DFT-PBEsol run on Zn3S2Te (I-4m2), ε_[001] = -0.5%, uniaxial (remark: without LO-TO splitting) finished: highest phonon wavenumber at q = 0 (without LO–TO splitting) = 303 cm-1
PET-OMat-S (machine-learned potential) run on Sr2FeO2F2 (I4/mmm), ε_[110] = -2.4%, uniaxial (remark: without LO-TO splitting) finished: highest phonon wavenumber at q = 0 (without LO–TO splitting) = 521 cm-1